Calculated properties

r2SCAN run on O_i near the SiO2/4H-SiC(0001) and (000-1) interfaces (structure model 3), 4H-SiC (0001) Si-face/SiO2, interface 1, 5.6 Å into the 4H-SiC, charge +2 bonded to 1 C and 2 Si, charge -2 bonded to 4 Si (remark: one site in one model; a metastable level in HSE06; a charge may be bound only by the small cell; its depth differs with its charge; the same calculation in HSE06 missed its lab check) finished: position of the -1/-2 charge transition level relative to the valence-band maximum of 4H-SiC = 1.30 eV